Calculated properties

Q: What does r2SCAN+rVV10//rev-vdW-DF2 give for N2H4 adsorbed on Ru(0001) precovered with 1.3 cod per nm² (1.59 nm² cell, cod: 1,5-cyclooctadiene) (remark: the same calculation in rev-vdW-DF2 missed its lab check on clean surfaces; the clean surface's cell may differ in width)?
A: The change in adsorbate binding energy from the clean surface (positive = weakened, negative = strengthened) is 0.47 eV.

Q: What does rev-vdW-DF2 give for O2 adsorbed on the (111) face of iridium already covered with 1.2 cyclopentadienyl ligands per square nanometer (A = 1.61 nm²) (remark: this method missed its lab check on clean surfaces; the clean surface's cell may differ in width)?
A: The change in adsorbate binding energy from the clean surface (positive = weakened, negative = strengthened) is -0.02 eV.

Task: estimate the RPBE//rev-vdW-DF2 result for adsorbed RhCl3 on Rh(111) with preadsorbed H at 11.9 atoms/nm² (A = 1.01 nm²) (remark: the same calculation in rev-vdW-DF2 missed its lab check on clean surfaces; an adsorbed state may be short-lived; it may split as it lands).
Answer: change in adsorbate binding energy from the clean surface (positive = weakened, negative = strengthened) 1.24 eV

Q: What does RPBE//rev-vdW-DF2 give for SiH3CH3 adsorbed on Si-terminated Mo3Si(110) precovered with 7.4 Br per nm² (A = 1.35 nm²) (remark: the same calculation in rev-vdW-DF2 missed its lab check on clean surfaces; it binds differently on the clean surface)?
A: The change in adsorbate binding energy from the clean surface (positive = weakened, negative = strengthened) is 0.87 eV.

Task: estimate the rev-vdW-DF2 result for SiHCl2(ads) on Si-terminated t-MoSi2(112) (Br precoverage = 6.5 nm⁻²) (A = 1.24 nm²) (remark: this method missed its lab check on clean surfaces; the surface itself rearranges; the layer rearranges into a higher form than its reference, and a lower one may exist; an adsorbed state may be short-lived; the layer has a lower arrangement that the search missed).
Answer: change in adsorbate binding energy from the clean surface (positive = weakened, negative = strengthened) 0.88 eV

Task: estimate the optB88-vdW//rev-vdW-DF2 result for MoCp2Cl2 adsorbed on Mo(110) precovered with 24.0 B per nm² (A = 1.75 nm²) (remark: the same calculation in rev-vdW-DF2 missed its lab check on clean surfaces; an adsorbed state may be short-lived; it may split as it lands; the search may have missed a lower arrangement of the layer; the clean surface was searched harder than the layer; it binds differently on the clean surface).
Answer: change in adsorbate binding energy from the clean surface (positive = weakened, negative = strengthened) 0.96 eV

Task: estimate the rev-vdW-DF2 result for SiH3SiH2* on Co/Si-terminated CoSi(100) bearing 0.6 pre-adsorbed 1,4-diisopropyl-1,4-diazabutadiene (iPr-dad) molecules per nm² (1.56 nm² cell, iPr-dad: 1,4-diisopropyl-1,4-diazabutadiene) (remark: this method missed its lab check on clean surfaces; the clean surface's cell may differ in width).
Answer: change in adsorbate binding energy from the clean surface (positive = weakened, negative = strengthened) -0.20 eV

Q: What does optB88-vdW//rev-vdW-DF2 give for Si2H6 adsorbed on Si-terminated IrSi(011) (axes b < a < c) precovered with 2.5 CH2CHCH2 per nm² (A = 1.57 nm²) (remark: the same calculation in rev-vdW-DF2 missed its lab check on clean surfaces; it may split as it lands; an adsorbed state may be short-lived; it binds differently on the clean surface)?
A: The change in adsorbate binding energy from the clean surface (positive = weakened, negative = strengthened) is 0.00 eV.

Q: What does RPBE//rev-vdW-DF2 give for SiH2I2 adsorbed on Si-terminated TaSi2(10-12) precovered with 15.7 F per nm² (A = 1.53 nm²) (remark: the same calculation in rev-vdW-DF2 missed its lab check on clean surfaces; the surface itself rearranges; it may split as it lands; an adsorbed state may be short-lived; the layer has a lower arrangement that the search missed; the search may have missed a lower arrangement of the layer; may include a further rebuilding of the surface; it binds differently on the clean surface)?
A: The change in adsorbate binding energy from the clean surface (positive = weakened, negative = strengthened) is 0.18 eV.

Q: What does r2SCAN+rVV10//rev-vdW-DF2 give for CoCp(CO)2 adsorbed on Si-terminated CoSi2(111) precovered with 3.4 (Cp) per nm² (A = 1.49 nm²) (remark: the same calculation in rev-vdW-DF2 missed its lab check on clean surfaces; the search may have missed a lower arrangement of the layer; it binds differently on the clean surface)?
A: The change in adsorbate binding energy from the clean surface (positive = weakened, negative = strengthened) is 0.86 eV.